## single Ta adatom at a square-microfacet (A-type) step on the Co(0001) surface
RPBE results
distance to the nearest Co atom (at the step's foot): 2.36 Å
Bader charge (at the step's foot): 0.78 e
magnitude of its Hirshfeld spin moment (at the step's foot): 0.85 μB